Simulation summary

| crystal | system | functional | remark | result |
|---|---|---|---|---|
| In-Zn-O in the amorphous phase (In:Zn at. ratio 1:1) | O atom (bonded to 2 In and 2 Zn at 1.99 to 2.42 Å), defect-free, quenched sample 2 | LAK on r2SCAN geometries | such values missed their lab check; a learned potential made the glass | C_Q(¹⁷O) 2.57 MHz |
| a-In–Ga–Zn–O with cation ratio In:Ga:Zn = 4:1:1 | O atom (bonded to 3 In and 1 Zn; 3.63 Å from the defect) at interstitial H (charge -1; as a hydroxyl; nearest metals In at 2.3 Å, Zn at 2.4 Å, In at 2.5 Å, Zn at 2.5 Å and In at 2.7 Å) | HSE06 on r2SCAN geometries | such values missed their lab check; a learned potential made the glass; it may ionize in a larger cell; metals trap two of the electrons, and in HSE06 such forms are almost never as stable as charge +1 | C_Q(¹⁷O) 3.29 MHz |
| amorphous InGaZnO4 of low density (5.53 g/cm³) | O atom (bonded to 1 In and 3 Zn; 3.90 Å from the defect) at an O vacancy (charge +2; the missing O was bonded to 1 Ga and 3 Zn; nearest metals Ga at 2.3 Å, Zn at 2.6 Å, Zn at 3.1 Å, Zn at 3.5 Å and Ga at 3.6 Å) | r2SCAN meta-GGA | such values missed their lab check; a learned potential made the glass; the sign means little, as η is near 1 | C_Q(¹⁷O) 3.25 MHz; asymmetry ηQ of the quadrupole coupling tensor 0.93 |
| a-In–Ga–Zn–O with cation ratio In:Ga:Zn = 1:1:2 | O atom (bonded to 4 Zn; 3.92 Å from the defect) at interstitial H (charge -1; as a hydroxyl; nearest metals Zn at 2.5 Å, In at 2.6 Å, Zn at 2.6 Å, Zn at 2.9 Å and Zn at 3.0 Å) | r2SCAN meta-GGA | such values missed their lab check; a learned potential made the glass; it may ionize in a larger cell; metals trap two of the electrons, and in HSE06 such forms are almost never as stable as charge +1; includes a lasting rearrangement of the glass | C_Q(¹⁷O) 2.31 MHz; asymmetry ηQ of the quadrupole coupling tensor 0.81 |
| amorphous In-Ga-Zn oxide (In:Ga:Zn = 5:1:6) | O atom (bonded to 4 In at 2.07 to 2.32 Å), defect-free, quenched sample 3 | r2SCAN meta-GGA | such values missed their lab check; a learned potential made the glass; the sign means little, as η is near 1 | C_Q(¹⁷O) -1.69 MHz; asymmetry ηQ of the quadrupole coupling tensor 0.96 |
| amorphous In-Ga-Zn oxide (In:Ga:Zn = 1:3:2) | O atom (bonded to 1 In, 2 Ga and 1 Zn at 1.88 to 2.28 Å), defect-free, quenched sample 3 | r2SCAN meta-GGA | such values missed their lab check; a learned potential made the glass | C_Q(¹⁷O) 1.95 MHz; asymmetry ηQ of the quadrupole coupling tensor 0.55 |
| a-In–Ga–Zn–O with cation ratio In:Ga:Zn = 1:2:1 | O atom (bonded to 1 In, 2 Ga and 1 Zn; to 2 Ga and 1 Zn without the defect; 2.57 Å from the defect) at an O vacancy holding two H (charge 0; as two H on metals; the missing O was bonded to 1 Ga and 3 Zn; nearest metals Zn at 1.7 Å, Zn at 1.9 Å, Zn at 1.9 Å, Ga at 2.4 Å and In at 3.5 Å) | LAK on r2SCAN geometries | such values missed their lab check; a learned potential made the glass; includes a lasting rearrangement of the glass | C_Q(¹⁷O) -3.04 MHz |
| Ga₂O₃ in the amorphous state | O atom (bonded to 3 Ga; 3.02 Å from the defect) at an O vacancy holding two H (charge +2; as one H on metal and a hydroxyl; the missing O was bonded to 3 Ga; nearest metals Ga at 1.8 Å, Ga at 1.8 Å, Ga at 2.6 Å, Ga at 3.1 Å and Ga at 3.5 Å) | LAK on r2SCAN geometries | such values missed their lab check; a learned potential made the glass | C_Q(¹⁷O) 5.50 MHz |
| In-Ga-O in the amorphous phase (In:Ga at. ratio 1:1) | O atom (bonded to 3 In and 1 Ga at 1.90 to 2.29 Å), defect-free, quenched sample 1 | r2SCAN with semicore states | such values missed their lab check; a learned potential made the glass; the sign means little, as η is near 1 | C_Q(¹⁷O) -0.47 MHz |
| In-Ga-O in the amorphous phase (In:Ga at. ratio 1:5) | O atom (bonded to 3 Ga; 1.78 Å from the defect) at interstitial H (charge +1; as a hydroxyl; nearest metals Ga at 2.3 Å, Ga at 2.6 Å, Ga at 2.6 Å, Ga at 2.7 Å and Ga at 2.9 Å) | r2SCAN meta-GGA | such values missed their lab check; a learned potential made the glass | C_Q(¹⁷O) 3.59 MHz; asymmetry ηQ of the quadrupole coupling tensor 0.65 |
| a-In–Ga–Zn–O with cation ratio In:Ga:Zn = 2:1:2 | O atom (bonded to 4 In and 1 Zn; 3.65 Å from the defect) at an O vacancy (charge +2; the missing O was bonded to 2 Ga and 1 Zn; nearest metals Zn at 2.1 Å, Ga at 2.3 Å, Ga at 2.8 Å, Zn at 3.1 Å and In at 3.1 Å) | HSE06 on r2SCAN geometries | such values missed their lab check; a learned potential made the glass | C_Q(¹⁷O) -2.16 MHz |
| In-Zn-O in the amorphous phase (In:Zn at. ratio 1:2) | O atom (neighbours Zn at 1.92 Å (which has 3 O), Zn at 2.00 Å (5 O), In at 2.08 Å (4 O); 3.13 Å from the defect) at interstitial H (charge -1; as H on metal; nearest metals Zn at 1.6 Å, In at 2.3 Å, In at 2.5 Å, Zn at 2.8 Å and In at 3.1 Å) | HSE06 on r2SCAN geometries | such values missed their lab check; a learned potential made the glass; the structure isn't a minimum in HSE06; usually not the lowest form at this charge; includes a lasting rearrangement of the glass | C_Q(¹⁷O) -2.98 MHz; asymmetry ηQ of the quadrupole coupling tensor 0.66 |
| amorphous In-Ga-Zn oxide (In:Ga:Zn = 1:1:4) | O atom (bonded to 1 In and 2 Zn; 3.74 Å from the defect) at an O vacancy holding two H (charge +2; as one H on metal and a hydroxyl; the missing O was bonded to 1 In and 3 Zn; nearest metals Zn at 1.9 Å, Zn at 2.0 Å, Zn at 2.4 Å, In at 2.6 Å and Ga at 3.1 Å) | r2SCAN meta-GGA | such values missed their lab check; a learned potential made the glass | C_Q(¹⁷O) 5.35 MHz; asymmetry ηQ of the quadrupole coupling tensor 0.53 |
| a-In–Ga–Zn–O with cation ratio In:Ga:Zn = 2:1:1 | O atom (bonded to 2 In and 1 Ga; 3.85 Å from the defect) at an O vacancy holding one H (charge -1; as H on metal; the missing O was bonded to 1 In, 1 Ga and 1 Zn; nearest metals In at 2.2 Å, In at 2.6 Å, Ga at 3.3 Å, Zn at 3.6 Å and Ga at 3.8 Å) | r2SCAN meta-GGA | such values missed their lab check; a learned potential made the glass; it may ionize in a larger cell; metals trap two of the electrons, and in HSE06 such forms are almost never as stable as charge +1; includes a lasting rearrangement of the glass | C_Q(¹⁷O) 4.85 MHz; asymmetry ηQ of the quadrupole coupling tensor 0.52 |
| In-Zn-O in the amorphous phase (In:Zn at. ratio 1:3) | O atom (bonded to 4 Zn at 1.86 to 2.08 Å), defect-free, quenched sample 1 | r2SCAN with semicore states | such values missed their lab check; a learned potential made the glass | C_Q(¹⁷O) 2.71 MHz |
| Ga-Zn-O in the amorphous phase (Ga:Zn at. ratio 5:1) | O atom (bonded to 3 Ga and 1 Zn at 1.85 to 2.10 Å), defect-free, quenched sample 2 | r2SCAN meta-GGA | such values missed their lab check; a learned potential made the glass | C_Q(¹⁷O) 3.66 MHz; asymmetry ηQ of the quadrupole coupling tensor 0.39 |
| In₂O₃ in the amorphous state | O atom (bonded to 3 In; 3.25 Å from the defect) at an O vacancy (charge 0; the missing O was bonded to 4 In; nearest metals In at 1.8 Å, In at 2.0 Å, In at 2.6 Å, In at 3.0 Å and In at 3.7 Å) | r2SCAN meta-GGA | such values missed their lab check; a learned potential made the glass; it may ionize in a larger cell | C_Q(¹⁷O) 5.71 MHz; asymmetry ηQ of the quadrupole coupling tensor 0.19 |
| amorphous In-Ga-Zn oxide (In:Ga:Zn = 2:2:1) | O atom (bonded to 2 Ga and 1 Zn at 1.80 to 1.96 Å), defect-free, quenched sample 8 | HSE06 on r2SCAN geometries | such values missed their lab check; a learned potential made the glass | C_Q(¹⁷O) 5.78 MHz |
| amorphous In-Ga-Zn oxide (In:Ga:Zn = 10:1:1) | O atom (bonded to 2 In and 1 Zn; to 3 In and 1 Zn without the defect; 2.72 Å from the defect) at an O vacancy (charge +2; the missing O was bonded to 3 In; nearest metals In at 2.4 Å, In at 2.6 Å, In at 2.9 Å, In at 2.9 Å and Zn at 3.2 Å) | HSE06 on r2SCAN geometries | such values missed their lab check; a learned potential made the glass | C_Q(¹⁷O) 5.57 MHz |
| a-In–Ga–Zn–O with cation ratio In:Ga:Zn = 3:1:2 | O atom (bonded to 1 In, 1 Ga and 1 Zn; 2.77 Å from the defect) at interstitial H (charge +1; as a hydroxyl; nearest metals In at 2.5 Å, Zn at 2.5 Å, Zn at 2.5 Å, Ga at 2.7 Å and Ga at 3.0 Å) | HSE06 on r2SCAN geometries | such values missed their lab check; a learned potential made the glass | C_Q(¹⁷O) 6.61 MHz |
| a-In–Ga–Zn–O with cation ratio In:Ga:Zn = 4:2:3 | O atom (bonded to 1 In and 2 Ga; 3.50 Å from the defect) at an O vacancy holding two H (charge +2; as one H on metal and a hydroxyl; the missing O was bonded to 2 In and 2 Ga; nearest metals Ga at 1.8 Å, Ga at 2.2 Å, In at 2.4 Å, In at 2.5 Å and Zn at 3.5 Å) | HSE06 on r2SCAN geometries | such values missed their lab check; a learned potential made the glass; the sign means little, as η is near 1 | C_Q(¹⁷O) 4.36 MHz |
| a-In–Ga–Zn–O with cation ratio In:Ga:Zn = 1:3:6 | O atom (bonded to 2 Ga and 2 Zn at 1.89 to 2.17 Å), defect-free, quenched sample 2 | HSE06 on r2SCAN geometries | such values missed their lab check; a learned potential made the glass | C_Q(¹⁷O) -2.63 MHz |